Zr3CN2 (space group P-1), neutral Zr vacancy (next to 2 C and 4 N), 24-atom cell by DFT-PBE => mean outward NN displacement Δr around the defect 0.107 Å, maximum host-atom displacement 0.128 Å